Computed values

According to MACE-MPA-0 (machine-learned potential), a neutral Ti_Sc center (site 3 of 3) in rhombohedral Ti3Sc5N8 [R-3m] (32-atom cell, from the pure elements) has a defect formation energy of 0.57 eV.